{"formula": "rhombohedral Hg₄Zn₃Se₂Te₅", "sg": "R3m", "xc": "DFT (r2SCAN)", "theoretical band-gap energy [eV]": 0.0}
{"formula": "ZrPtS3Se", "sg": "Cm", "xc": "hybrid DFT (HSE06)", "theoretical band-gap energy [eV]": 1.1}
{"formula": "orthorhombic WCoCu", "sg": "Imm2", "xc": "vdW-DF3-opt2", "near-Fermi-level density of states (DOS, window half-width ≈ 0.2 eV) [states/eV per atom]": 0.632, "⟨vF⟩ [10⁵ m/s]": 3.818}
{"formula": "rhombohedral LiMn₂IO₆", "sg": "R3", "xc": "DFT (r2SCAN)", "remark": "doubtful", "me* [m₀]": 2.10}
{"formula": "LaPt2Zn2", "sg": "P4/mmm", "xc": "DFT (PBEsol)", "room-temperature resistivity [μΩ cm]": 19}
{"formula": "CsK4CuO2Se", "sg": "P4/mmm", "case": "-1.5% uniaxial strain along [001]", "xc": "MACE-MPA-0 (machine-learned potential)", "strain energy [meV/atom]": 1.165, "applied uniaxial stress (σ > 0 for tension) [GPa]": -0.869}
{"formula": "Ta2Nb3Mn", "sg": "R-3m", "xc": "DFT (r2SCAN)", "remark": "without LO-TO splitting", "highest phonon wavenumber at q = 0 (without LO–TO splitting) [cm⁻¹]": 360}
{"formula": "orthorhombic Al₂STe₂", "sg": "Imm2", "xc": "WC", "remark": "doubtful", "me* [m₀]": 0.36}
{"formula": "trigonal ordered Si₀.₄₃₇₅Ge₀.₅₆₂₅", "sg": "P3m1", "xc": "PET-OMAD-S (machine-learned potential)", "remark": "without LO-TO splitting", "highest phonon wavenumber at q = 0 (without LO–TO splitting) [cm⁻¹]": 473}
{"formula": "rhombohedral SrMgInZn", "sg": "R3m", "xc": "DFT (r2SCAN)", "ρλ perpendicular to the c-axis [10⁻¹⁶ Ω m²]": 16.93, "ρ × λ parallel to the c axis [10⁻¹⁶ Ω m²]": 23.50}
{"formula": "monoclinic SrAgO₂", "sg": "C2/m", "case": "+1.2% uniaxial strain along [001]", "xc": "DFT (PBEsol)", "remark": "doubtful", "total (electronic + ionic) dielectric constant": 19}
{"formula": "tetragonal Cs₂K₂OAt₂", "sg": "I4/mmm", "xc": "DFT (r2SCAN)", "maximum phonon frequency at Γ (simulation cell) [cm⁻¹]": 264.9}
{"formula": "trigonal BaBiAsO₆", "sg": "P312", "case": "on the lattice of SrBiAsO6", "xc": "DD-r²SCANH", "theoretical band-gap energy [eV]": 4.4}
{"formula": "ZrTiSi2", "sg": "Pmn21", "xc": "hybrid DFT (HSE06)", "remark": "doubtful: it includes the strain energy of another functional's geometry", "formation energy [eV atom⁻¹]": -0.9}
{"formula": "tetragonal Fe₄ZrSi₃", "sg": "P4/mmm", "xc": "hybrid DFT (HSE06)", "remark": "without LO-TO splitting", "highest phonon wavenumber at q = 0 (without LO–TO splitting) [cm⁻¹]": 478}
{"formula": "cubic NaAu₃TiS₄", "sg": "P4̄3m", "xc": "DFT (r2SCAN)", "remark": "doubtful", "total (electronic + ionic) dielectric constant": 10}
{"formula": "LiIrTe2", "sg": "P-3m1", "case": "+6.75% shear strain between [11-20] and [1-100]", "xc": "hybrid DFT (HSE06)", "theoretical direct band gap [eV]": 0.909, "strain energy [meV/atom]": 17.34, "σ_shear [GPa]": 3.780}
{"formula": "tetragonal HfCoNiSi₂", "sg": "I4̄m2", "xc": "vdW-DF-C09", "theoretical band-gap energy [eV]": 0.0}
{"formula": "rhombohedral ordered In₁.₅Ga₀.₅S₃", "sg": "R3", "xc": "MACE-MPA-0 (machine-learned potential)", "C44 [GPa]": 15.62, "Poisson's ratio νH in the Hill approximation": 0.373, "longitudinal sound velocity vl (polycrystalline) [km/s]": 4.749, "polycrystalline shear wave velocity [km/s]": 2.135, "Debye temperature derived from elastic moduli [K]": 257.3}
{"formula": "rhombohedral B₇P₂As₃Sb₂", "sg": "R3m", "xc": "PET-OMAD-S+D3(BJ) (machine-learned potential)", "remark": "without LO-TO splitting", "highest phonon wavenumber at q = 0 (without LO–TO splitting) [cm⁻¹]": 766}
{"formula": "rhombohedral Ca₂Co₃Cu", "sg": "R3̄m", "case": "on the lattice of Ca2Co3Au", "xc": "PBEsol+DMFT", "theoretical band-gap energy [eV]": 0.0}
{"formula": "defect chalcopyrite MnGa₂S₄", "xc": "DFT (r2SCAN)", "remark": "without LO-TO splitting", "highest phonon wavenumber at q = 0 (without LO–TO splitting) [cm⁻¹]": 357}
{"formula": "Cu2HgSnSe2Te2", "sg": "Fmm2", "case": "-0.5% uniaxial strain along [010]", "xc": "hybrid DFT (HSE06)", "strain energy [meV/atom]": 0.126, "applied uniaxial stress (σ > 0 for tension) [GPa]": -0.293}
{"formula": "tetragonal AuPt₂Zn", "sg": "I4̄m2", "case": "-3% biaxial strain in the (001) plane, other dimensions held", "xc": "DFT (r2SCAN)", "nearest-neighbor distance averaged over all atoms [Å]": 2.731, "smallest first-neighbour distance of zinc [Å]": 2.731, "d_max from Zn to its first coordination shell [Å]": 2.755}